LAK ΔSCF on r2SCAN geometries predicts that a Ga atom (neighbours O at 1.85, 1.86, 1.86 and 1.89 Å; nearest metal In at 2.98 Å; 3.29 Å from the defect) at an O vacancy (charge +2; the missing O was bonded to 3 In and 1 Zn; nearest metals In at 1.8 Å, Zn at 2.2 Å, In at 2.4 Å, In at 2.6 Å and Zn at 3.3 Å) in a-InGaZnO₄ cooled at a rate of 270 × 10¹² K/s (remark: not checked against measurements; a learned potential made the glass; includes a lasting rearrangement of the glass; without the cell's charged background, about 0.2 eV higher per unit of positive charge) has a Ga 2p BE shift vs. mean Ga BE of the defect-free film of 0.53 eV.